First-principles data

* PbAgCoFe (No. 216), under 3 GPa: DFT-PBE total magnetic moment per atom 1.0 μB/atom
* Bi3Li2NaS6 (No. 12): DFT-HSE06 calculated band-gap energy 2.1 eV
* PtFeLaGe2 (No. 119): DFT-PBEsol total magnetic moment per atom 0.5 μB/atom
* cubic TiPbO3, under 8 GPa: WC calculated lowest direct bandgap 1.497 eV
* CdPbSe2 (No. 166): DFT-r2SCAN directional harmonic mean hole mass ⟨1/mh*⟩⁻¹ 0.404 m_e
* Ni3Pt2Co3 (No. 99): DFT-PBE total magnetic moment per atom 1.0 μB/atom
* W3MoSe2Te6 (Pm): PBE+D3(BJ) E_f -0.2 eV atom⁻¹
* Nb2ZnSr3O9 (No. 164): DFT (LDA) (remark: doubtful: it includes the strain energy of another functional's geometry) E_f -3.2 eV atom⁻¹
* cubic HfSnO3: PBE+U volume 14 Å³ per atom
* Ni4SiGe3 (Pm), -0.8% biaxial strain in the (100) plane: DFT-r2SCAN first-shell Si bond distance (max.) 2.415 Å, lattice strain perpendicular to the (100) planes 0.706 %
* Bi3Nb2Ta (No. 8): DFT-PBE volume 23 Å³ per atom
* Fe3GeS4O (No. 187), under biaxial strain of -1.2% in the (0001) plane: DFT-PBE density of states N(E) averaged over approximately EF ± 0.2 eV 0.852 states/eV per atom, degree of spin polarisation around EF -26.24 %, largest atomic spin magnetic moment 3.085 Bohr magnetons, strain-induced change in total energy -0.852 meV per atom, mean biaxial stress (tension positive) 0.851 GPa